DFT results

Task: estimate the DFT-r2SCAN result for LaInS3 (space group #62).
Answer: mean high-frequency relative permittivity 7.357 and directionally averaged long-wavelength refractive index 2.712

Task: estimate the DFT (LDA) result for MgTlP (space group #129).
Answer: wavenumber of the lowest-lying optical phonon at the Brillouin zone centre (negative if imaginary) 52.97 cm^-1

Task: estimate the DFT-PBEsol result for Hf2Mo3Pt (space group R-3m) (on the lattice of Hf2Ta3Pt).
Answer: wavenumber of the lowest-lying optical phonon at the Brillouin zone centre (negative if imaginary) 57.86 cm^-1

Q: What does MACE-MPA-0+D3(BJ) (machine-learned potential) give for Sr2Sc2O2S3 (space group C2/m)?
A: The wavenumber of the lowest-lying optical phonon at the Brillouin zone centre (negative if imaginary) is 88.11 cm^-1.

Task: estimate the DFT (LDA) result for Cs2InGaH4 (space group #38).
Answer: volume per atom 22.1 Å³ per atom

Q: What does DFT-r2SCAN give for Hf3ZrNb2N6 (space group #187)?
A: The phonon-limited in-plane resistivity ρab at room temperature is 94.01 micro-ohm cm, the phonon-limited resistivity along the c axis at room temperature is 31.60 micro-ohm cm, the electron-phonon coupling strength λ is 0.604 and the electron mean free path λ (300 K) is 3.079 nm.

Task: estimate the PET-OMat-S (machine-learned potential) result for LaAuZn2Ga (space group #44).
Answer: shear modulus (VRH average) 23.54 GPa, polycrystalline Young's modulus (Hill) 64.00 GPa, Poisson's ratio (Voigt–Reuss–Hill average) 0.359, polycrystalline P-wave velocity 3.521 km s⁻¹, transverse acoustic velocity vT in polycrystalline form 1.650 km s⁻¹ and θD from elastic constants 201.8 K

Task: estimate the MGGAC result for InAlPSb (space group #8) (remark: doubtful).
Answer: hole eff. mass (directional harmonic avg.) 0.284 m_e